At the PBEsol+D4 level, AlB4P5 (R3m) shows a density of electronic states g(E) within roughly 0.2 eV on either side of the Fermi level of 0.132 states/eV per atom.
At the PBEsol+D3 level, AuCu2SbS4 (I-42m, no. 121) shows a density of electronic states g(E) within roughly 0.2 eV on either side of the Fermi level of 0.155 states/eV per atom.
According to HSE06, WRh2 (Cmcm) has a density of electronic states g(E) within roughly 0.2 eV on either side of the Fermi level of 0.569 states/eV per atom.
At the rev-vdW-DF2 level, Nb3Pd (Cmmm, no. 65) shows a density of electronic states g(E) within roughly 0.2 eV on either side of the Fermi level of 0.850 states/eV per atom and an avg. Fermi velocity v_F of 4.538 10⁵ m/s.